Computed values

crystal & space group & case & theory & computed bandgap energy [eV] & observed \\
\hline
CsSnF3 & Pm-3m & - & HSE06 & 2.28 & - \\
ordered Cd0.5Zn0.5O & P-4m2 & - & r²SCAN+D3(BJ)-ATM & 0.37 & - \\
Zr3GeO8 & Pmmm & - & HSE06@PBE & 3.12 & - \\
ordered Zn0.25Cd0.75Te & P-43m & -3.6% uniaxial strain along [110], other dimensions held & LDA & 0.74 & - \\
hcp rhodium & P63/mmc & - & SCAN & 0.00 & Rh (Fm-3m): band gap = 0 eV (a metal, no gap) \\
Sc2PbZrO6 & Pmn21 & - & HSE06 & 4.34 & - \\
cubic CsPbBr3 & Pm-3m & +5.4% shear strain between [110] and [001] & GW (G0W0@PBE) & 2.41 & - \\
AuCuCl2 & P3m1 & - & PBE & 0.22 & - \\